Calculated properties

## a-InGaZnO4 at a low density of 5.24 g/cm³, O atom (bonded to 2 In and 1 Ga; 2.79 Å from the defect) at an O vacancy holding one H (charge -1; as H on metal; the missing O was bonded to 2 Ga and 1 Zn; nearest metals Zn at 1.5 Å, Ga at 1.7 Å, Ga at 2.1 Å, In at 3.3 Å and In at 3.8 Å)
r2SCAN results
remark: not checked against measurements; a learned potential made the glass; metals trap two of the electrons, and in HSE06 such forms are almost never as stable as charge +1; without the cell's charged background, about 0.2 eV higher per unit of positive charge; with the core hole its sign may differ
initial-state oxygen 1s core-electron binding energy minus its mean value in the film without defects: -0.40 eV
initial-state oxygen 1s core-electron binding energy minus that of the same atom without the defect: -0.43 eV